Computed values

[PBEsol on HSE06 geometries] monoclinic HfO2, tantalum–sulfur defect pair (TaHf–SO), charge -1, spin 1, on the O site with 3 Hf at a mean 2.08 Å, about C1 symmetry, nucleus: Ta with 6 O at 2.14 to 2.24 Å and 1 S at 2.33 Å, part of the defect and with the most spin (remark: transition-metal guests' couplings missed their lab check; much of the isotropic part may be the PAW potential's error; the PAW potential made test molecules' isotropic parts too large; the orbital term is left out, and may be large; the isotropic part lacks core polarization): isotropic part a_iso of the ¹⁸¹Ta hyperfine tensor = -215 MHz